Simulation summary

ordered Mg₀.₇₅Zn₀.₂₅Se (I-42m); r2SCAN+rVV10; B0: 54 GPa
In3AsTe3 (Cm), (010) surface; r2SCAN meta-GGA; specific surface energy: 0.36 J m⁻²
KLi₃Si₄O₁₀ (C2/m); r2SCAN+rVV10; heat of formation: -2.84 eV atom⁻¹
RbSbO₂ (C2/c); r2SCAN meta-GGA; mean atomic volume: 21.1 Å^3/atom
defect chalcopyrite CdAl₂Te₄; r2SCAN+rVV10; theoretical smallest direct gap: 2.22 eV
La₆IrO₁₂ (R-3); a search for hops corrected in HSE06 (with a learned potential, which alone relaxed some or all structures); HSE06 migration energy for three-dimensional vacancy-mediated O diffusion: 0.70 eV
CsTh₂As₂P (P-3m1), (0001) surface plane; r2SCAN+rVV10; specific surface energy: 0.51 J m⁻²
Th₂CmO₆ (Immm); r2SCAN meta-GGA; highest magnetic moment on any atom: 5.88 μ_B; magnetisation μ0M: 0.00 T; energy of the lowest non-ferromagnetic order relative to the ferromagnetic state: -14 meV per magnetic atom
Ca₂YAgAsBr₅ (P-3m1); HSE06 hybrid DFT; theoretical smallest direct gap: 2.53 eV; theoretical band gap including spin-orbit coupling: 2.26 eV
SnGe₁₉Si₁₂ (I-43m); r2SCAN meta-GGA; B0: 80 GPa
CrRu₁₅AlGe₁₅ (R3); r2SCAN meta-GGA; heat of formation: -0.28 eV atom⁻¹
AcNi₂B₂ (I4/mmm); DFT (PBEsol); theoretical density: 8.74 g/cm^3; formation energy ΔEcp relative to the most competing phases: 126 meV/atom; DOS(EF): 0.58 per eV per atom
SrCu₃O₄ (Cmmm); HSE06 hybrid DFT; theoretical electronic band gap: 2.83 eV
TlIn₃Ge₄O₁₄ (R-3m); r2SCAN meta-GGA; theoretical density: 7.54 g/cm^3; formation energy ΔEcp relative to the most competing phases: 1 meV/atom; E_coh: 4.65 eV atom⁻¹
Zr₃TaC₃Bi₂ (P3m1); r2SCAN meta-GGA; B0: 66 GPa
MgPtCl4 (Cmmm), (100) surface; r2SCAN meta-GGA (remark: perhaps lowered by a distortion); specific surface energy: 0.05 J m⁻²
BaSr2Ca2Si2N6 (C2/c); DD-r2SCANH with spin-orbit coupling; theoretical electronic band gap: 3.40 eV
K₂Cd₂AsI₃ (P-4m2); r2SCAN+rVV10; mean atomic volume: 36.3 Å^3/atom
TiNbRh₂ (I4/mmm), (101) surface plane; r2SCAN meta-GGA; specific surface energy: 2.30 J m⁻²
TlSr2TaO6 (P21/c); r2SCAN meta-GGA; theoretical electronic band gap: 2.78 eV
Fe12VO4(PO4)7 (P1); r2SCAN+U; magnetic moment: 0.00 μB/atom
K2ZnH4 (Pnma); DD-r2SCANH with spin-orbit coupling; theoretical electronic band gap: 6.89 eV
Ni₅Be₄Si₂ (Immm), (112) surface plane, treated as non-magnetic; DFT-LDA; E_vac − EF: 4.94 eV
SrZnHf₂O₆ (R-3); r2SCAN meta-GGA; mean atomic volume: 13.1 Å^3/atom
KMnW₂O₈ (P-1); r2SCAN+U; theoretical density: 6.29 g/cm^3; formation energy ΔEcp relative to the most competing phases: 25 meV/atom
BaSrH4 (P4/mmm), (201) surface; r2SCAN meta-GGA; specific surface energy: 0.38 J m⁻²
Ca₆Sb₂Te₃ (C2/m); r2SCAN+rVV10; magnetic moment: 0.00 μB/atom
K2Zn3O4 (C2/c); r2SCAN meta-GGA; mean atomic volume: 14.5 Å^3/atom
Mg₃Fe₈Ti(SO₄)₈F₈ (P1); r2SCAN+U; B0: 70 GPa
Ba₄Sr₂Mg₂MnTiMo₂O₁₈ (Immm); r2SCAN+U; shear modulus G: 91 GPa; elastic modulus (E): 227 GPa
TiIr (P4/mmm); r2SCAN meta-GGA; theoretical density: 13.41 g/cm^3; formation energy ΔEcp relative to the most competing phases: 24 meV/atom; E_coh: 6.84 eV atom⁻¹; DOS(EF): 0.93 per eV per atom
CuMnSe₂ (I-42d); r2SCAN meta-GGA; B0: 63 GPa